Relaxed structures from a DFT study of H2O2 adsorbed on bare bixbyite Y2O3(111)

They can include metastable forms and reference structures, such as a clean host or a free molecule. Learned potentials proposed many of the starting structures, and made any amorphous part.

A slab (H2O74Y48), relaxed in r2SCAN+rVV10 with the first 40 atoms held:
124
Lattice="14.9658 0 0 -7.4829 12.9608 0 0 0 25" pbc="T T F"
O -0.028 6.558 5
O -1.793 9.699 5
O 1.81 9.658 5.001
O 3.585 6.307 5.317
O -3.818 6.697 5.316
O 0.222 12.912 5.317
O 9.199 3.11 5.449
O 7.665 6.412 5.45
O 10.955 0.029 5.457
O 5.573 3.434 5.451
O 2.027 3.454 5.459
O 9.457 9.473 5.458
Y 7.277 2.026 5.811
Y 9.565 5.29 5.811
Y 5.596 5.64 5.811
Y -0.003 8.639 5.75
Y -1.866 5.791 5.893
Y 3.393 8.45 5.894
Y -1.538 11.675 5.894
Y 11.103 2.109 6.04
Y 3.754 2.286 6.041
Y 1.62 5.535 6.039
Y 7.582 8.562 6.041
Y -3.504 8.785 6.039
Y 1.873 11.597 6.039
Y 0.318 2.337 6.259
Y -5.621 11.512 6.259
Y 5.294 12.068 6.259
O 1.976 0.774 6.368
O 13.301 1.325 6.368
O 7.161 10.857 6.368
O 5.379 0.816 6.641
O 11.563 4.25 6.64
O 5.496 7.889 6.642
O -0.355 4.382 6.806
O 3.86 10.463 6.805
O -3.515 11.072 6.805
O -1.696 7.598 7.076
O 1.743 7.694 7.076
O -0.058 10.624 7.076
O 7.553 2.282 7.975
O 5.695 5.278 7.972
O 9.21 5.409 7.975
O 10.986 1.896 8.205
O 3.621 2.479 8.214
O 7.826 8.577 8.211
O 0.273 2.1 8.431
O 2.002 5.123 8.353
O -4.026 8.66 8.375
O 2.036 12.14 8.355
O 5.508 12.156 8.438
O -5.802 11.666 8.452
Y 5.571 1.342 8.809
Y 13.127 1.408 8.802
Y 10.993 4.17 8.795
Y 5.841 7.449 8.822
Y 7.176 10.661 8.815
Y 2.12 0.905 8.885
Y -0.004 4.323 9.006
Y 7.48 4.323 9.012
Y -3.736 10.801 9.028
Y 3.737 10.795 9.011
Y 9.103 1.181 9.22
Y 3.954 4.489 9.202
Y 1.831 7.227 9.218
Y 9.398 7.306 9.221
Y -2.095 7.739 9.227
Y 0.307 10.931 9.198
O 1.976 9.463 9.576
O -1.677 9.939 9.613
O 4.023 0.006 9.715
O 12.916 3.497 9.652
O -0.277 6.481 9.653
O 5.457 9.469 9.682
O 7.135 0.065 9.819
O 11.347 6.155 9.821
O 3.965 6.731 9.829
O 5.769 3.234 10.045
O 9.281 3.364 10.054
O 7.421 6.359 10.05
O 13.243 0.954 10.952
O 1.649 1.134 11.037
O 7.557 10.97 10.951
O 0.266 4.097 11.184
O -3.965 10.534 11.244
O 3.636 11.133 11.224
O 3.422 4.357 11.33
O 9.47 0.745 11.388
O 9.596 7.829 11.391
O 1.668 7.37 11.569
O -1.928 7.846 11.73
O 0.32 10.756 11.672
Y 2.18 9.528 11.76
Y -1.856 10.075 11.792
Y -1.709 3.123 11.879
Y -0.203 6.19 11.898
Y 7.379 0.074 11.99
Y 11.24 6.375 11.992
Y 5.6 9.974 11.991
Y -3.982 12.857 12.015
Y 11.573 0.173 12.122
Y 3.797 6.504 12.074
Y 9.038 9.907 12.143
Y 9.363 3.003 12.218
Y 5.416 3.363 12.212
Y 7.689 6.605 12.214
Y 7.504 12.887 12.173
Y 1.932 3.042 12.255
O -2.047 5.139 12.55
O 7.307 2.231 12.587
O 9.405 5.208 12.581
O 5.77 5.529 12.568
O 4.003 8.608 12.588
O -1.983 12.137 12.584
O 11.378 2.313 12.716
O 7.269 8.687 12.716
O 3.82 1.979 12.762
O -5.706 11.906 13.03
O 5.696 11.945 13.012
O -0.058 2.051 13.242
O 1.284 4.999 13.495
O 2.559 5.566 13.97
H -0.229 2.104 14.186
H 2.369 5.768 14.892

A slab (H2O74Y48), relaxed in r2SCAN+rVV10 with the first 40 atoms held:
124
Lattice="14.9658 0 0 -7.4829 12.9608 0 0 0 25" pbc="T T F"
O -0.028 6.558 5
O -1.793 9.699 5
O 1.81 9.658 5.001
O 3.585 6.307 5.317
O -3.818 6.697 5.316
O 0.222 12.912 5.317
O 9.199 3.11 5.449
O 7.665 6.412 5.45
O 10.955 0.029 5.457
O 5.573 3.434 5.451
O 2.027 3.454 5.459
O 9.457 9.473 5.458
Y 7.277 2.026 5.811
Y 9.565 5.29 5.811
Y 5.596 5.64 5.811
Y -0.003 8.639 5.75
Y -1.866 5.791 5.893
Y 3.393 8.45 5.894
Y -1.538 11.675 5.894
Y 11.103 2.109 6.04
Y 3.754 2.286 6.041
Y 1.62 5.535 6.039
Y 7.582 8.562 6.041
Y -3.504 8.785 6.039
Y 1.873 11.597 6.039
Y 0.318 2.337 6.259
Y -5.621 11.512 6.259
Y 5.294 12.068 6.259
O 1.976 0.774 6.368
O 13.301 1.325 6.368
O 7.161 10.857 6.368
O 5.379 0.816 6.641
O 11.563 4.25 6.64
O 5.496 7.889 6.642
O -0.355 4.382 6.806
O 3.86 10.463 6.805
O -3.515 11.072 6.805
O -1.696 7.598 7.076
O 1.743 7.694 7.076
O -0.058 10.624 7.076
O 7.559 2.274 7.975
O 5.679 5.273 7.976
O 9.202 5.385 7.972
O 10.994 1.89 8.211
O 3.628 2.493 8.206
O 7.816 8.58 8.214
O 0.287 2.107 8.438
O 2.009 5.123 8.356
O -4.051 8.661 8.353
O -5.804 11.669 8.431
O 2.026 12.112 8.375
O 5.517 12.147 8.452
Y 2.135 0.883 8.802
Y 5.594 1.35 8.796
Y 13.124 1.411 8.815
Y 11.01 4.172 8.822
Y 5.856 7.459 8.809
Y 7.203 10.667 8.885
Y -0.006 4.322 9.011
Y 7.483 4.316 9.012
Y -3.741 10.798 9.006
Y 3.736 10.79 9.027
Y 9.108 1.163 9.221
Y 3.951 4.482 9.22
Y 1.827 7.224 9.198
Y 9.39 7.287 9.202
Y -2.143 7.756 9.218
Y 0.263 10.9 9.227
O -0.279 6.513 9.576
O 1.96 9.439 9.614
O 4.05 0.021 9.652
O -2.014 3.495 9.682
O 5.473 9.469 9.715
O -1.736 9.955 9.653
O 7.136 0.051 9.821
O 11.326 6.156 9.829
O 3.968 6.743 9.819
O 9.276 3.349 10.05
O 7.395 6.342 10.046
O 5.753 3.236 10.055
O 13.202 0.926 10.951
O 1.683 1.01 10.952
O 7.637 10.961 11.037
O 0.337 4.24 11.225
O -4.072 10.677 11.184
O 3.619 11.122 11.244
O 9.541 7.813 11.331
O 9.461 0.731 11.39
O 3.389 4.381 11.389
O -1.938 7.826 11.569
O 1.668 7.3 11.673
O 0.272 10.702 11.73
Y -0.325 6.304 11.761
Y 2.167 9.525 11.792
Y -2.025 10.036 11.898
Y -3.927 12.874 11.879
Y 7.381 0.034 11.991
Y -1.649 3.119 11.99
Y 3.854 6.528 11.99
Y 5.639 9.976 12.015
Y 11.54 0.174 12.143
Y 1.843 2.847 12.122
Y 11.213 6.415 12.074
Y 14.888 0.013 12.174
Y 9.355 2.994 12.214
Y 5.399 3.345 12.218
Y 7.684 6.584 12.213
Y 9.147 9.762 12.255
O -2.012 12.159 12.55
O 7.288 2.206 12.581
O -2.033 5.185 12.588
O 9.382 5.194 12.568
O 5.758 5.512 12.587
O 4.016 8.605 12.584
O 3.793 1.946 12.716
O 11.367 2.317 12.716
O 7.283 8.658 12.762
O 0.01 2.051 13.012
O 5.677 11.944 13.03
O -5.681 11.98 13.242
O -3.801 9.343 13.495
O -3.948 7.955 13.97
H -5.548 12.102 14.186
H -3.676 8.018 14.892

A slab (H2O74Y48), relaxed in r2SCAN+rVV10 with the first 40 atoms held:
124
Lattice="14.9658 0 0 -7.4829 12.9608 0 0 0 25" pbc="T T F"
O -0.028 6.558 5
O -1.793 9.699 5
O 1.81 9.658 5.001
O 3.585 6.307 5.317
O -3.818 6.697 5.316
O 0.222 12.912 5.317
O 9.199 3.11 5.449
O 7.665 6.412 5.45
O 10.955 0.029 5.457
O 5.573 3.434 5.451
O 2.027 3.454 5.459
O 9.457 9.473 5.458
Y 7.277 2.026 5.811
Y 9.565 5.29 5.811
Y 5.596 5.64 5.811
Y -0.003 8.639 5.75
Y -1.866 5.791 5.893
Y 3.393 8.45 5.894
Y -1.538 11.675 5.894
Y 11.103 2.109 6.04
Y 3.754 2.286 6.041
Y 1.62 5.535 6.039
Y 7.582 8.562 6.041
Y -3.504 8.785 6.039
Y 1.873 11.597 6.039
Y 0.318 2.337 6.259
Y -5.621 11.512 6.259
Y 5.294 12.068 6.259
O 1.976 0.774 6.368
O 13.301 1.325 6.368
O 7.161 10.857 6.368
O 5.379 0.816 6.641
O 11.563 4.25 6.64
O 5.496 7.889 6.642
O -0.355 4.382 6.806
O 3.86 10.463 6.805
O -3.515 11.072 6.805
O -1.696 7.598 7.076
O 1.743 7.694 7.076
O -0.058 10.624 7.076
O 7.554 2.269 7.981
O 5.671 5.268 7.976
O 9.2 5.382 7.971
O 10.994 1.898 8.215
O 3.63 2.485 8.212
O 7.805 8.579 8.209
O -4.049 8.66 8.347
O 0.292 2.103 8.435
O 2.013 5.124 8.355
O -5.798 11.656 8.441
O 2.016 12.13 8.371
O 5.504 12.15 8.448
Y 2.135 0.875 8.807
Y 5.576 1.348 8.804
Y 13.132 1.409 8.832
Y 11.016 4.182 8.823
Y 5.845 7.46 8.806
Y 7.187 10.664 8.874
Y 0.001 4.316 9.012
Y 7.479 4.325 9.011
Y -3.726 10.783 9.023
Y 3.732 10.797 9.027
Y 9.118 1.187 9.205
Y 3.946 4.481 9.227
Y 1.821 7.228 9.201
Y 9.381 7.299 9.202
Y -2.142 7.751 9.204
Y 0.267 10.908 9.214
O -0.279 6.505 9.573
O 1.943 9.45 9.621
O -1.701 9.939 9.624
O -2.008 3.503 9.675
O 5.442 9.463 9.697
O -3.435 12.956 9.68
O 11.314 6.164 9.837
O 3.959 6.738 9.823
O 7.127 0.066 9.855
O 7.386 6.344 10.039
O 5.753 3.234 10.058
O 9.278 3.364 10.06
O 1.685 1.038 10.948
O 13.208 0.938 10.959
O 7.572 10.935 11.005
O 0.347 4.243 11.229
O -3.955 10.601 11.235
O 3.6 11.14 11.242
O 9.52 7.847 11.308
O 9.465 0.751 11.393
O 3.394 4.379 11.404
O -1.939 7.826 11.533
O 1.653 7.316 11.671
O 0.258 10.765 11.749
Y -0.33 6.292 11.759
Y 2.164 9.538 11.799
Y -1.938 9.971 11.91
Y -4.08 12.835 11.922
Y 7.48 0.1 11.97
Y -1.642 3.118 11.991
Y 3.848 6.533 11.994
Y 5.631 9.987 12.013
Y 11.572 0.183 12.147
Y 1.846 2.85 12.145
Y 11.2 6.474 12.06
Y 9.376 3.049 12.227
Y 5.393 3.352 12.217
Y 7.678 6.628 12.202
Y 9.103 9.878 12.26
Y 7.465 12.944 12.28
O 7.307 2.22 12.595
O -2.062 5.201 12.557
O 9.387 5.246 12.6
O 5.756 5.526 12.575
O 3.998 8.613 12.572
O 3.818 1.914 12.707
O 11.362 2.332 12.717
O 7.277 8.686 12.78
O -1.983 12.197 12.869
O 0.011 2.077 13.024
O -5.694 11.946 13.039
O 5.662 11.935 13.043
O -4.067 8.456 13.745
H -2.187 12.278 13.807
O -2.952 9.424 13.866
H -4.239 8.289 14.68

A slab (H2O74Y48), relaxed in r2SCAN+rVV10 with the first 40 atoms held:
124
Lattice="14.9658 0 0 -7.4829 12.9608 0 0 0 25" pbc="T T F"
O -0.028 6.558 5
O -1.793 9.699 5
O 1.81 9.658 5.001
O 3.585 6.307 5.317
O -3.818 6.697 5.316
O 0.222 12.912 5.317
O 9.199 3.11 5.449
O 7.665 6.412 5.45
O 10.955 0.029 5.457
O 5.573 3.434 5.451
O 2.027 3.454 5.459
O 9.457 9.473 5.458
Y 7.277 2.026 5.811
Y 9.565 5.29 5.811
Y 5.596 5.64 5.811
Y -0.003 8.639 5.75
Y -1.866 5.791 5.893
Y 3.393 8.45 5.894
Y -1.538 11.675 5.894
Y 11.103 2.109 6.04
Y 3.754 2.286 6.041
Y 1.62 5.535 6.039
Y 7.582 8.562 6.041
Y -3.504 8.785 6.039
Y 1.873 11.597 6.039
Y 0.318 2.337 6.259
Y -5.621 11.512 6.259
Y 5.294 12.068 6.259
O 1.976 0.774 6.368
O 13.301 1.325 6.368
O 7.161 10.857 6.368
O 5.379 0.816 6.641
O 11.563 4.25 6.64
O 5.496 7.889 6.642
O -0.355 4.382 6.806
O 3.86 10.463 6.805
O -3.515 11.072 6.805
O -1.696 7.598 7.076
O 1.743 7.694 7.076
O -0.058 10.624 7.076
O 7.556 2.28 7.974
O 5.694 5.281 7.971
O 9.215 5.405 7.976
O 10.996 1.899 8.213
O 3.62 2.477 8.215
O 7.818 8.572 8.214
O 0.28 2.105 8.436
O 2.002 5.128 8.352
O -4.039 8.65 8.366
O -5.806 11.656 8.448
O 2.034 12.148 8.351
O 5.512 12.161 8.439
Y 5.57 1.342 8.811
Y 13.134 1.41 8.812
Y 11.003 4.167 8.799
Y 5.832 7.448 8.827
Y 7.172 10.656 8.819
Y 2.122 0.89 8.88
Y 0.017 4.316 9.022
Y 7.481 4.32 9.009
Y -3.742 10.793 9.02
Y 3.737 10.803 9.008
Y 9.105 1.183 9.224
Y 3.955 4.488 9.197
Y 1.827 7.238 9.211
Y 9.386 7.299 9.223
Y -2.118 7.742 9.213
Y 0.304 10.938 9.194
O -0.297 6.482 9.632
O 1.978 9.476 9.559
O -1.681 9.935 9.601
O -2.025 3.506 9.673
O 5.446 9.466 9.681
O -3.454 12.946 9.694
O 7.136 0.071 9.821
O 11.337 6.15 9.826
O 3.951 6.73 9.847
O 5.775 3.239 10.041
O 9.285 3.365 10.054
O 7.412 6.354 10.05
O 13.253 0.959 10.96
O 1.641 1.068 11.021
O 7.546 10.948 10.956
O -3.971 10.51 11.233
O 3.638 11.139 11.22
O 0.319 4.173 11.253
O 3.414 4.346 11.31
O 9.47 0.743 11.396
O 9.583 7.814 11.394
O 1.62 7.413 11.53
O -1.949 7.842 11.708
Y 2.177 9.546 11.746
O 0.316 10.757 11.659
Y -0.257 6.255 11.844
Y -1.857 10.071 11.78
Y -1.684 3.133 11.905
Y 7.369 0.078 11.993
Y 11.213 6.362 11.994
Y 5.585 9.956 11.995
Y -3.984 12.812 11.993
Y 11.579 0.178 12.124
Y 3.74 6.471 12.08
Y 9.028 9.888 12.148
Y 9.364 2.999 12.218
Y 5.415 3.361 12.21
Y 7.66 6.595 12.218
Y 7.503 12.866 12.184
Y 1.975 2.981 12.255
O 7.308 2.234 12.583
O -2.045 5.157 12.565
O 9.385 5.202 12.584
O 5.73 5.541 12.565
O 3.973 8.585 12.59
O -1.981 12.111 12.581
O 3.871 1.915 12.67
O 11.39 2.327 12.705
O 7.255 8.673 12.719
O -5.708 11.878 13.034
O 5.683 11.926 13.01
O -0.052 2.027 13.227
O 1.802 5.722 13.619
O 2.105 4.343 14.086
H -0.121 2.14 14.179
H 1.772 6.174 14.473

A slab (H2O74Y48), relaxed in r2SCAN+rVV10 with the first 40 atoms held:
124
Lattice="14.9658 0 0 -7.4829 12.9608 0 0 0 25" pbc="T T F"
O -0.028 6.558 5
O -1.793 9.699 5
O 1.81 9.658 5.001
O 3.585 6.307 5.317
O -3.818 6.697 5.316
O 0.222 12.912 5.317
O 9.199 3.11 5.449
O 7.665 6.412 5.45
O 10.955 0.029 5.457
O 5.573 3.434 5.451
O 2.027 3.454 5.459
O 9.457 9.473 5.458
Y 7.277 2.026 5.811
Y 9.565 5.29 5.811
Y 5.596 5.64 5.811
Y -0.003 8.639 5.75
Y -1.866 5.791 5.893
Y 3.393 8.45 5.894
Y -1.538 11.675 5.894
Y 11.103 2.109 6.04
Y 3.754 2.286 6.041
Y 1.62 5.535 6.039
Y 7.582 8.562 6.041
Y -3.504 8.785 6.039
Y 1.873 11.597 6.039
Y 0.318 2.337 6.259
Y -5.621 11.512 6.259
Y 5.294 12.068 6.259
O 1.976 0.774 6.368
O 13.301 1.325 6.368
O 7.161 10.857 6.368
O 5.379 0.816 6.641
O 11.563 4.25 6.64
O 5.496 7.889 6.642
O -0.355 4.382 6.806
O 3.86 10.463 6.805
O -3.515 11.072 6.805
O -1.696 7.598 7.076
O 1.743 7.694 7.076
O -0.058 10.624 7.076
O 7.55 2.285 7.977
O 5.678 5.274 7.978
O 9.207 5.402 7.978
O 10.996 1.9 8.213
O 3.625 2.484 8.214
O 7.819 8.574 8.213
O 0.288 2.111 8.439
O 2.004 5.128 8.358
O -4.048 8.655 8.358
O -5.803 11.649 8.438
O 2.035 12.134 8.359
O 5.502 12.155 8.441
Y 2.135 0.876 8.834
Y 5.577 1.338 8.812
Y 13.133 1.41 8.839
Y 11.012 4.164 8.807
Y 5.851 7.455 8.809
Y 7.17 10.668 8.833
Y -0.003 4.319 9.017
Y 7.478 4.321 9.017
Y -3.744 10.799 9.018
Y 3.737 10.79 9.014
Y 9.105 1.185 9.215
Y 3.947 4.476 9.224
Y 1.825 7.226 9.203
Y 9.383 7.3 9.226
Y -2.141 7.763 9.201
Y 0.307 10.931 9.204
O -0.296 6.526 9.599
O 1.972 9.44 9.602
O -1.686 9.949 9.597
O -2.014 3.509 9.679
O 5.447 9.461 9.676
O -3.442 12.944 9.675
O 7.145 0.065 9.827
O 11.335 6.154 9.821
O 3.963 6.739 9.82
O 5.75 3.239 10.053
O 9.281 3.37 10.057
O 7.407 6.357 10.056
O 1.689 1.041 10.959
O 13.212 0.952 10.969
O 7.532 10.975 10.959
O 0.346 4.253 11.232
O -3.973 10.527 11.231
O 3.624 11.121 11.226
O 9.469 0.773 11.375
O 3.393 4.386 11.392
O 9.582 7.823 11.394
O 1.658 7.313 11.671
O -1.981 7.864 11.668
O 0.318 10.742 11.661
Y -0.325 6.301 11.779
Y 2.182 9.527 11.787
Y -1.865 10.088 11.777
Y 7.391 0.072 12.007
Y -1.614 3.101 11.989
Y 11.206 6.354 11.994
Y 3.856 6.526 11.994
Y 5.609 9.991 11.994
Y -3.983 12.815 11.994
Y 11.523 0.163 12.12
Y 1.862 2.846 12.145
Y 9.017 9.925 12.141
Y 9.347 3.004 12.223
Y 5.392 3.348 12.221
Y 7.682 6.611 12.224
Y 14.963 0.001 12.279
O 7.293 2.231 12.567
O -2.035 5.179 12.57
O 9.385 5.204 12.581
O 5.761 5.526 12.579
O 4.011 8.604 12.572
O -1.975 12.131 12.566
O 3.811 1.94 12.716
O 7.258 8.685 12.716
O 11.378 2.348 12.777
O 0.022 2.078 13.037
O -5.696 11.902 13.029
O 5.684 11.924 13.063
H 11.299 1.833 14.328
O 3.652 12.904 14.504
H 4.583 12.579 14.553
O 11.156 1.251 15.145

A slab (H2O74Y48), relaxed in r2SCAN+rVV10 with the first 40 atoms held:
124
Lattice="14.9658 0 0 -7.4829 12.9608 0 0 0 25" pbc="T T F"
O -0.028 6.558 5
O -1.793 9.699 5
O 1.81 9.658 5.001
O 3.585 6.307 5.317
O -3.818 6.697 5.316
O 0.222 12.912 5.317
O 9.199 3.11 5.449
O 7.665 6.412 5.45
O 10.955 0.029 5.457
O 5.573 3.434 5.451
O 2.027 3.454 5.459
O 9.457 9.473 5.458
Y 7.277 2.026 5.811
Y 9.565 5.29 5.811
Y 5.596 5.64 5.811
Y -0.003 8.639 5.75
Y -1.866 5.791 5.893
Y 3.393 8.45 5.894
Y -1.538 11.675 5.894
Y 11.103 2.109 6.04
Y 3.754 2.286 6.041
Y 1.62 5.535 6.039
Y 7.582 8.562 6.041
Y -3.504 8.785 6.039
Y 1.873 11.597 6.039
Y 0.318 2.337 6.259
Y -5.621 11.512 6.259
Y 5.294 12.068 6.259
O 1.976 0.774 6.368
O 13.301 1.325 6.368
O 7.161 10.857 6.368
O 5.379 0.816 6.641
O 11.563 4.25 6.64
O 5.496 7.889 6.642
O -0.355 4.382 6.806
O 3.86 10.463 6.805
O -3.515 11.072 6.805
O -1.696 7.598 7.076
O 1.743 7.694 7.076
O -0.058 10.624 7.076
O 7.554 2.268 7.981
O 5.671 5.268 7.976
O 9.2 5.382 7.971
O 10.994 1.898 8.215
O 3.63 2.485 8.212
O 7.805 8.579 8.21
O -4.05 8.66 8.347
O 0.292 2.103 8.436
O 2.013 5.124 8.356
O -5.798 11.656 8.441
O 2.016 12.129 8.371
O 5.504 12.15 8.448
Y 2.135 0.875 8.807
Y 5.575 1.348 8.804
Y 13.132 1.409 8.832
Y 11.016 4.182 8.823
Y 5.845 7.46 8.806
Y 7.187 10.664 8.874
Y 0.001 4.316 9.012
Y 7.479 4.325 9.011
Y -3.726 10.783 9.023
Y 3.731 10.797 9.027
Y 9.118 1.187 9.205
Y 3.946 4.481 9.227
Y 1.821 7.228 9.2
Y 9.38 7.299 9.202
Y -2.142 7.751 9.204
Y 0.266 10.908 9.213
O -0.279 6.505 9.573
O 1.943 9.45 9.621
O -1.701 9.939 9.625
O -2.008 3.503 9.675
O 5.442 9.463 9.697
O -3.436 12.956 9.68
O 11.314 6.163 9.836
O 3.958 6.738 9.823
O 7.127 0.066 9.855
O 7.386 6.344 10.039
O 5.753 3.234 10.058
O 9.278 3.364 10.06
O 1.684 1.038 10.948
O 13.208 0.938 10.959
O 7.572 10.935 11.005
O 0.346 4.243 11.229
O -3.955 10.601 11.236
O 3.6 11.14 11.242
O 9.52 7.847 11.308
O 9.464 0.751 11.393
O 3.394 4.38 11.404
O -1.94 7.825 11.532
O 1.653 7.316 11.671
Y -0.33 6.292 11.759
Y 2.163 9.538 11.799
O 0.257 10.764 11.751
Y -1.939 9.97 11.912
Y -4.08 12.835 11.922
Y 7.48 0.1 11.969
Y -1.643 3.117 11.99
Y 3.847 6.533 11.994
Y 5.631 9.987 12.013
Y 11.572 0.183 12.147
Y 1.846 2.85 12.145
Y 11.2 6.473 12.06
Y 9.376 3.049 12.227
Y 5.393 3.352 12.216
Y 7.678 6.628 12.202
Y 9.102 9.878 12.26
Y 7.465 12.944 12.279
O 7.306 2.22 12.595
O -2.061 5.201 12.557
O 9.386 5.245 12.599
O 5.756 5.526 12.575
O 3.997 8.613 12.573
O 3.817 1.914 12.707
O 11.362 2.331 12.717
O 7.277 8.686 12.78
O -1.984 12.199 12.87
O 0.01 2.077 13.024
O -5.694 11.946 13.039
O 5.662 11.935 13.043
O -4.065 8.447 13.748
H -2.185 12.287 13.808
O -2.952 9.416 13.866
H -4.234 8.277 14.683

A slab (H2O74Y48), relaxed in r2SCAN+rVV10 with the first 40 atoms held:
124
Lattice="14.9658 0 0 -7.4829 12.9608 0 0 0 25" pbc="T T F"
O -0.028 6.558 5
O -1.793 9.699 5
O 1.81 9.658 5.001
O 3.585 6.307 5.317
O -3.818 6.697 5.316
O 0.222 12.912 5.317
O 9.199 3.11 5.449
O 7.665 6.412 5.45
O 10.955 0.029 5.457
O 5.573 3.434 5.451
O 2.027 3.454 5.459
O 9.457 9.473 5.458
Y 7.277 2.026 5.811
Y 9.565 5.29 5.811
Y 5.596 5.64 5.811
Y -0.003 8.639 5.75
Y -1.866 5.791 5.893
Y 3.393 8.45 5.894
Y -1.538 11.675 5.894
Y 11.103 2.109 6.04
Y 3.754 2.286 6.041
Y 1.62 5.535 6.039
Y 7.582 8.562 6.041
Y -3.504 8.785 6.039
Y 1.873 11.597 6.039
Y 0.318 2.337 6.259
Y -5.621 11.512 6.259
Y 5.294 12.068 6.259
O 1.976 0.774 6.368
O 13.301 1.325 6.368
O 7.161 10.857 6.368
O 5.379 0.816 6.641
O 11.563 4.25 6.64
O 5.496 7.889 6.642
O -0.355 4.382 6.806
O 3.86 10.463 6.805
O -3.515 11.072 6.805
O -1.696 7.598 7.076
O 1.743 7.694 7.076
O -0.058 10.624 7.076
O 7.554 2.281 7.978
O 5.683 5.274 7.977
O 9.208 5.401 7.978
O 10.994 1.897 8.213
O 3.626 2.483 8.214
O 7.818 8.574 8.213
O 0.289 2.114 8.441
O 2.004 5.127 8.36
O -4.048 8.656 8.358
O -5.803 11.651 8.439
O 2.032 12.134 8.358
O 5.503 12.157 8.439
Y 2.134 0.877 8.84
Y 5.579 1.337 8.808
Y 13.133 1.412 8.833
Y 11.01 4.161 8.809
Y 5.849 7.456 8.812
Y 7.17 10.669 8.834
Y -0.011 4.325 9.014
Y 7.482 4.319 9.017
Y -3.745 10.799 9.017
Y 3.738 10.798 9.018
Y 9.109 1.18 9.225
Y 3.954 4.478 9.215
Y 1.826 7.224 9.205
Y 9.383 7.3 9.224
Y -2.141 7.762 9.202
Y 0.307 10.928 9.202
O -0.297 6.528 9.602
O 1.972 9.441 9.597
O -1.688 9.949 9.599
O -2.017 3.509 9.675
O 5.444 9.465 9.675
O -3.441 12.945 9.679
O 7.141 0.062 9.821
O 11.333 6.154 9.82
O 3.963 6.736 9.828
O 5.757 3.233 10.057
O 9.281 3.363 10.056
O 7.409 6.356 10.053
O 13.217 0.945 10.959
O 1.698 1.038 10.969
O 7.536 10.973 10.959
O 0.332 4.257 11.226
O -3.977 10.53 11.232
O 3.616 11.133 11.231
O 9.463 0.746 11.393
O 3.414 4.369 11.375
O 9.581 7.824 11.392
O 1.657 7.31 11.662
O -1.983 7.864 11.671
O 0.314 10.74 11.668
Y -0.327 6.302 11.787
Y 2.183 9.527 11.777
Y -1.868 10.087 11.779
Y 7.379 0.074 11.994
Y -1.64 3.103 11.994
Y 11.203 6.354 11.994
Y 3.846 6.519 12.007
Y 5.603 9.998 11.994
Y -3.995 12.803 11.99
Y 11.566 0.184 12.141
Y 1.859 2.896 12.118
Y 9.012 9.92 12.145
Y 9.363 2.998 12.223
Y 5.407 3.359 12.224
Y 7.682 6.612 12.221
Y 7.481 12.958 12.279
O 7.293 2.226 12.581
O -2.041 5.181 12.571
O 9.384 5.203 12.579
O 5.764 5.524 12.568
O 4.007 8.6 12.566
O -1.984 12.129 12.57
O 11.372 2.328 12.716
O 7.254 8.685 12.716
O 3.821 1.929 12.778
O -5.698 11.898 13.037
O 5.668 11.938 13.029
O -0.003 2.072 13.063
H 3.401 2.252 14.333
H 1.097 2.706 14.535
O 1.85 3.346 14.5
O 2.961 2.662 15.148
